near-interfacial H_i defect in the SiO2-on-Si(001) structure (model #2), Δz = 7.3 Å into Si from interface 1, 2 Si bonded in the +1 state, 1 Si in the -1 state by HISS (remark: one site in one model; its depth differs with its charge; the same calculation in HSE06 missed its lab check) → E(+1/-1) − EV, with EV of Si 1.07 eV